Computed values

1. NiAl(110)/TaN(111)/NiAl(110) sandwich with CsCl-type NiAl and 7 atomic planes of N-terminated rock-salt TaN, layers named in order from the bottom, domain matching 8:11:8 in surface cells, strain within 2.4%, close-packed rows offset in azimuth by 8° then 8° relative to the preceding layer: r²SCAN (remark: an idealized interface; a lower structure may exist) out-of-plane separation Δz between the adjoining surfaces of TaN and the lower NiAl 1.70 angstrom, nearest-neighbour Al–N spacing (minimum) between the underlying NiAl and the TaN 1.86 angstrom, nearest-neighbour Al–Ta spacing (minimum) between the underlying NiAl and the TaN 2.90 angstrom, nearest-neighbour Ni–N spacing (minimum) between the underlying NiAl and the TaN 1.88 angstrom, nearest-neighbour Ni–Ta spacing (minimum) between the underlying NiAl and the TaN 2.59 angstrom
2. reaction Ti(CH3)(Cp)* → Ti(CH3)* + (Cp)* on N/Ti-terminated TiN(100): r2SCAN+rVV10//rev-vdW-DF2 (remark: this method puts whole depositions too far uphill) reaction energy with each species adsorbed separately 1.96 eV
3. bare RuAl(110), Si atom (in C2H6Si; bonded to 2 C, and to 2 Ru of the surface) of reacted SiMe2Cl2 (split into C2H6Si (on Ru) and 2 × Cl (on Al and Ru)), coverage 1.00 per nm²: PBEsol ΔSCF on r2SCAN+rVV10 geometries (remark: its lab check passed, but had no case like this; other products may be lower) Si 2p3/2 XPS peak position on a Fermi-referenced binding-energy scale calibrated with one measured line 99.32 eV
4. MoO2F2 adsorbed on B-precovered Mo(110) with 23.2 B atoms per nm², surface cell area 1.12 nm²: RPBE//rev-vdW-DF2 (remark: the same calculation in rev-vdW-DF2 missed its lab check on clean surfaces) adsorption energy ΔE_ads (exothermic negative) 0.21 eV
5. Ru (P63/mmc, hexagonal), B_{i} diffusion, along [001], the fastest diffusion direction, p(B2H6) = p(H2) = 1 bar, assuming a dilute solution and no compound formation: PBEsol + harmonic transition-state theory on rescaled r2SCAN geometries and vibrations (remark: the same calculation in r2SCAN missed its lab check on diffusivities; beyond the dilute limit, so only a formal value) log₁₀[Φ/(atoms m⁻¹ s⁻¹)] at 400 °C 7.3, log₁₀[Φ/(atoms m⁻¹ s⁻¹)] at 800 °C 15.0
6. WCl4⁻ formation by electron attachment to gas-phase WCl5 with loss of a neutral chlorine atom: PBE0-D3(BJ)//ωB97X-D3(BJ) (remark: not checked against measurements) thermochemical threshold E_th(0 K) 0.66 eV
7. interface-adjacent H interstitial at the coherent Al0.25Ga0.75N/GaN(0001) heterointerface, 0.1 Å into the Al0.25Ga0.75N from interface 2, the N face, (000-1), of GaN against Al0.25Ga0.75N, bonded to 1 Ga + 1 N at charge +1, bonded to 1 Al + 2 Ga at charge -1: HSE (remark: one site in one model; one charge is only metastable; its depth differs with its charge; this method missed its lab check; includes rebonding) vertical CTL from q = 0 to q = +1 with respect to the GaN VBM -0.01 eV, Franck-Condon relaxation energy in charge state +1 after the vertical transition from 0 3.62 eV, total mass-weighted displacement, +1/0 7.3 amu^½ Å
8. gas-phase dissociative electron attachment e⁻ + Et2S → CH3CHSCH2CH3⁻ + H, parent molecule: diethyl sulfide: r2SCAN-D4//ωB97X-D3(BJ) (remark: not checked against measurements) thermochemical threshold E_th(0 K) 3.31 eV
9. an isolated pair of neutral Ru and Pd atoms, lowest electronic state found, head-on collision, by centre-of-mass energy: scalar-relativistic r2SCAN (remark: not checked against measurements) r_min(E = 1000 eV) 0.693 angstrom, r_min(E = 3000 eV) 0.4944 angstrom
10. clean a-HfO2, etch step *HfBr3 + HBr(g) → *HfBr3-Br + H (on 1 O) (HBr splitting its H-Br bond; once the site has reacted with 3 HBr), 1.19 nm² surface cell: r2SCAN+rVV10 (remark: one patch of a glass that a learned potential made) ZPE correction to the adsorption energy before reaction 0.03 eV
11. gaseous MoH5, name: molybdenum pentahydride: binary-encounter-Bethe (BEB) theory on Hartree-Fock orbitals with an ωB97M-V threshold (remark: not checked against measurements; Hartree-Fock's electronic state may differ from DFT's) Maxwellian-averaged ionization rate coefficient at an electron temperature of 2 eV 2.2e-16 m³/s, Maxwellian-averaged ionization rate coefficient at an electron temperature of 3 eV 1.8e-15 m³/s, Maxwellian-averaged ionization rate coefficient at an electron temperature of 5 eV 1.2e-14 m³/s, Maxwellian-averaged ionization rate coefficient at an electron temperature of 10 eV 5.9e-14 m³/s
12. a-SiO2 with a surface OH coverage of 4.1 per nm², reaction O-H* + Hf(NEtMe)4 → O-Hf(NEtMe)3* + HNEtMe (Hf(NEtMe)4 = tetrakis(ethylmethylamido)hafnium) at a full inhibitor layer of bis(dimethylamino)dimethylsilane (bound by SiMe2(NMe2)2 + H* → SiC4H12N* + C2H7N; 2.1 per nm²), surface cell area 1.45 nm², p = 10 Pa: transition-state theory on ωB97M-V//r2SCAN+rVV10 (remark: not checked against measurements; from a constrained structure, not a true saddle; one patch of a glass that a learned potential made; the slab has a lower form; with estimated vibrations) log10 of the net turnover frequency in s⁻¹ at 150 °C, neglecting competing reactions -6.4, log10 of the net turnover frequency in s⁻¹ at 250 °C, neglecting competing reactions -6.7, log10 of the net turnover frequency in s⁻¹ at 350 °C, neglecting competing reactions -6.9
13. H-covered Si(001)-2×1, with one Ge atom in the nearest like top site that isn't bonded to the site, reaction H* + H* → H2(g) (recombinative desorption) at the two atoms of one dimer (Si-H and Si-H), 2.36 nm² cell: transition-state theory on r2SCAN+rVV10 (remark: this method missed its lab check on barriers) lg(k/s⁻¹) at 400 °C -6.2, lg(k/s⁻¹) at 600 °C -1.7, lg(k/s⁻¹) at 800 °C 1.2, lg(k/s⁻¹) at 1000 °C 3.1
14. aqueous cleavage of the Si-C bond of Si(OH)3-C2H5 (a cluster model of a low-k film, as made or after a plasma) by HF, associative pathway, 3 additional explicit waters, etchant concentration 1 mol/L: PBE0-D3(BJ)/SMD//B3LYP-D4 (remark: this method missed its lab check) free energy of the pre-reaction complex with respect to the isolated reactants at 25 °C 17.7 kJ/mol, ΔG_TS1 referenced to the separate reactants (Si–F bond making and H transfer, T = 25 °C) 76.8 kJ/mol, free energy ΔG of the reaction intermediate referenced to infinitely separated reactants (adduct, 25 °C) 65.3 kJ/mol, G(TS2) − ΣG(isolated reactants) for Si–C bond breaking with H transfer at 25 °C 161.2 kJ/mol, relative free energy of the product complex (PC) at 25 °C, with the sum of the isolated reactants set to zero -93.4 kJ/mol
15. the Σ13 (510)[001] symmetric tilt grain boundary in bcc Nb: r²SCAN (remark: not checked against measurements) interfacial work of separation 3.84 J/m²
16. Al0.75Sc0.25N:Mg,O (rock salt, Mg cation fraction 2.08%, O anion fraction 2.08%), zero stress, one Al35Sc12MgN47O special quasirandom structure (SQS): HSE06 on r2SCAN+rVV10 geometries (remark: not checked against measurements) valence band edge relative to the wurtzite VBM, with levels aligned at the anions 1.00 eV, CBO with respect to the wurtzite phase (anion-aligned, positive if higher than in wurtzite) -0.62 eV
17. h-BN-like AlN with 8.33% La substitution on the cation sublattice, layers constrained to be planar, pinned to the wurtzite polymorph's (0001) surface mesh, biaxial in-plane strain of +1%, cation disorder from a single Al44La4N48 SQS: r2SCAN+rVV10 V per cation 20.73 Å3, axial ratio 1.446, mean biaxial stress (tension positive) -19.9 GPa
18. gas-phase dissociative electron attachment e⁻ + ZnMe(SMe) → ZnMe + SMe⁻: CCSD(T)//ωB97X-D3(BJ) (remark: not checked against measurements) thermochemical threshold E_th(0 K) 1.68 eV
19. amorphous InGaZnO4 (cooled at 3 K/ps), Zn atom (bonded to 4 O; 3.38 Å from the defect) at interstitial H (charge -1; as a hydroxyl; nearest metals Zn at 2.2 Å, In at 2.6 Å, Ga at 2.6 Å, In at 2.7 Å and In at 2.8 Å): HSE06 on r2SCAN geometries (remark: such values missed their lab check; a learned potential made the glass; metals trap two of the electrons, and in HSE06 such forms are almost never as stable as charge +1; includes a lasting rearrangement of the glass) zinc-67 quadrupolar coupling C_Q -21.0 MHz
20. reaction SiHClBrI⁺(g) → SiHClI⁺(g) + Br(g): ωB97M-V//ωB97X-D3(BJ) (remark: not checked against measurements) ΔE of dissociation at 0 K 1.62 eV
21. α-AlF3(11-20) slab, reaction Al(NH3)* + 3 F* → Al vacancy + AlF3(NH3)(g) at a top Al atom (originally bonded to 5 F), 1.39 nm² surface cell: r2SCAN+rVV10 (remark: not checked against measurements) ΔE_des of the etch product 4.63 eV
22. gas-phase reaction GaCl2(OMe) → GaCl2 + OMe: ωB97M(2)//PBE0-D3(BJ) (remark: not checked against measurements) ΔH_diss(298 K) of the bond 362.3 kJ/mol
23. SiCl2(CH3)2(ads) → SiCl(CH3)2(ads) + Cl(ads) on the Cu(111) surface: r2SCAN+rVV10//rev-vdW-DF2 (remark: not checked against measurements) reaction energy with each species adsorbed separately -0.67 eV
24. gas-phase dissociation Mo(NtBu)(OH)⁺ → Mo(OH)⁺ + NtBu: ωB97M-V//ωB97X-D3(BJ) (remark: not checked against measurements) ΔE of dissociation at 0 K 5.15 eV
25. pyrite-type OsO2, cell and coordinates from the r²SCAN meta-GGA: LAK specific Sharvin conductance, (001) plane 0.505 ×10¹⁵ S/m², specific Sharvin conductance, (110) plane 0.499 ×10¹⁵ S/m², specific Sharvin conductance, (111) plane 0.497 ×10¹⁵ S/m²
26. O–H bond scission in adsorbed OH on Rh(111) with an O precoverage of 9.9 × 10^14 cm⁻², surface cell area 1.01 nm²: RPBE//rev-vdW-DF2 (remark: the layer rearranges into a higher form than its reference, and a lower one may exist; the search may have missed a lower arrangement of the layer) E_TS − E_IS, with the adsorbed reactant as initial state 1.46 eV, transition-state destabilization relative to the clean surface, both energies referenced to the gas (positive = less stable) 1.37 eV
27. gas-phase ion-pair formation e⁻ + AlBr3(OMe2) → AlBr3⁻ + Me2O⁺ + e⁻: PBE0-D3(BJ)//ωB97X-D3(BJ) (remark: not checked against measurements) thermochemical threshold E_th(0 K) 9.26 eV
28. β-Si3N4 (0001) surface with NH2 and NH densities of 6.0 and 6.0 nm⁻², respectively, reaction N-H* + N-SiH2I* → (N)2SiH2* + HI (later ligand exchange; following N-H* + SiH2I2 → N-SiH2I* + HI; the grafted Si is bonded to one NH of the surface), 1.50 nm² surface cell: transition-state theory on r2SCAN+rVV10 (remark: this method missed its lab check on barriers; the products lie above the transition state) lg(k/s⁻¹) at 100 °C 1.4, lg(k/s⁻¹) at 200 °C 3.5, lg(k/s⁻¹) at 300 °C 4.9, lg(k/s⁻¹) at 400 °C 5.9
29. monoclinic ZrO2, fluorine interstitial defect, total magnetization (μB): 2 for q = +1, 1 for q = 0, metastable minimum for q = 0: HISS (remark: the same atoms are lower as another defect; such values missed their lab check) vertical optical emission energy, conduction band to defect, charge +1 before capture 3.23 eV
30. dissociation of adsorbed TiBr4 into adsorbed TiBr3 and adsorbed Br on the Si-terminated (021) surface of C49-TiSi2 (indexed with a < c < b): rev-vdW-DF2 (remark: this method puts whole depositions too far uphill; the surface itself rearranges) reaction energy with each species adsorbed separately -1.57 eV
31. Ba3Ge2N2 (P21/m), r2SCAN structure, axes b < a < c: HSE (remark: without dispersion, so weakly bound layers or chains may lie too far apart) product of bulk resistivity and electron mean free path ρ_0λ (constant λ, conductivity averaged over directions) 56.9 ×10⁻¹⁶ Ω m²
32. Ge dangling bond back-bonded to three Ge atoms near the GeO2/Ge(001) interface, 0.9 Å into the Ge from interface 1, total charge 0, reaction: Ge-H + HF → Ge-F + H2: r2SCAN + harmonic transition-state theory (remark: one path at one site in one model; only H's modes are counted; no tunnelling; not checked against measurements) k_f,H/k_f,D at 125 °C 3.2, k_f,H/k_f,D at 400 °C 2.1, factor by which the reverse reaction is faster with hydrogen than with deuterium at 125 °C 2.0, factor by which the reverse reaction is faster with hydrogen than with deuterium at 400 °C 2.0